{"compound": "N2H4 adsorbate on Ir(111) with an existing adlayer of 1.2 C5H4Me per nm²", "system": "1.61 nm² cell", "method": "RPBE//rev-vdW-DF2", "remark": "the same calculation in rev-vdW-DF2 missed its lab check on clean surfaces; the clean surface's cell may differ in width", "weakening of adsorption relative to the clean surface (positive if weaker) [eV]": 0.09}
{"compound": "CHOH* on O-precovered Mo(110), 6.2 O nm⁻²", "system": "1.12 nm² cell", "method": "rev-vdW-DF2", "remark": "this method missed its lab check on clean surfaces; an adsorbed state may be short-lived", "weakening of adsorption relative to the clean surface (positive if weaker) [eV]": 0.24}
{"compound": "CH3C(O)CHC(CH2)O adsorbed on Rh(111) precovered with 15.9 Si per nm²", "system": "1.57 nm² cell", "method": "rev-vdW-DF2", "remark": "this method missed its lab check on clean surfaces; the clean surface's cell may differ in width", "weakening of adsorption relative to the clean surface (positive if weaker) [eV]": 0.01}
{"compound": "H2_ad on the ruthenium (10-15) facet already bearing Cp ligands at a surface density of 2.4 nm⁻²", "system": "1.69 nm² cell", "method": "rev-vdW-DF2", "remark": "this method missed its lab check on clean surfaces; it may split as it lands; the search may have missed a lower arrangement of the layer; the clean surface's cell may differ in width", "weakening of adsorption relative to the clean surface (positive if weaker) [eV]": 0.07}
{"compound": "Al(C2H5)3 on the C2H5-modified RuAl(100) slab (aluminum termination, initial C2H5 surface density 4.7 per nm²)", "system": "1.07 nm² cell", "method": "optB88-vdW//rev-vdW-DF2", "remark": "the same calculation in rev-vdW-DF2 missed its lab check on clean surfaces; it binds differently on the clean surface", "weakening of adsorption relative to the clean surface (positive if weaker) [eV]": 0.76}
{"compound": "N2 on Co/Si-terminated CoSi(100) in the presence of preadsorbed silicon (15.4 × 10¹⁴ atoms/cm²)", "system": "1.17 nm² cell", "method": "optB88-vdW//rev-vdW-DF2", "remark": "the same calculation in rev-vdW-DF2 missed its lab check on clean surfaces; it binds differently on the clean surface", "weakening of adsorption relative to the clean surface (positive if weaker) [eV]": 0.82}